Simulation summary

Calculations on ruthenium incorporated on the silicon sublattice in zinc blende carborundum (neutral) with HSE (remark: from a small supercell, whose images affect the defect strongly) yield an onsite force constant Φ$_{ii}$ of the ruthenium atom along any direction of 21.3 eV/Å².